Calculated properties

Calculations on the band of the Si-O stretch of O bonded to La and Si (the higher in wavenumber of 2 such; one mode per cell) at the reacting site before the step La-O-H* + HfCl4 → La-O-HfCl3* + HCl (earlier: LaCp3 binds at O-H and loses Cp as CpH, then H2O replaces the grafted group's Cp with OH, releasing CpH (twice)) on Q³ α-cristobalite SiO2(101) surface (4.9 SiOH nm⁻²) (in-plane cell area of 1.6 nm²) with DFT-PBEsol (remark: not checked against measurements; other bonds also changed, which the equation doesn't show) yield an IR band intensity per simulation cell (electric field along the surface normal) of 430 km/mol.